{"compound": "Al₅Sb₃Se₃", "space_group": "Pmm2", "method": "HISS", "calculated largest spacing between adjacent energy levels near the Fermi level [eV]": 1.743, "calculated HOMO-LUMO energy gap ΔEHL [eV]": 1.743}
{"compound": "InSb2Se", "space_group": "P-1", "system": "(010) surface, 13.9 Å film", "method": "sX-LDA", "valence band maximum below the vacuum level [eV]": 5.21}